First-principles data

| Formula | System | Method | Remark | Ea(from adsorbed state, 400 °C) in the Arrhenius rate law [eV] | log10 of the forward prefactor in s⁻¹ at 400 °C, with the adsorbed state as the initial state | log10 of the forward rate constant from the adsorbed state (s⁻¹) at 400 °C | lg of the reactive collision probability at the surface at 400 °C |
|---|---|---|---|---|---|---|---|
| amorphous TiO2 with 4.1 OH/nm² | reaction [C4H9O3P]H* + MoCl5 → [C4H9O3P]MoCl4* + HCl at a full inhibitor layer of butylphosphonic acid (bound by BuPO3H2 + OH* → PC4H10O3* + H2O; 3.4 per nm²), less one molecule per cell,, in-plane cell area 1.46 nm², pressure of the gas 10 Pa | transition-state theory on r2SCAN+rVV10 | not checked against measurements; from a constrained structure, not a true saddle; one patch of a glass that a learned potential made; the products lie above the transition state; the reference layer relaxed to a lower form; with estimated vibrations | 0.62 | 13.2 | 8.5 | -1.6 |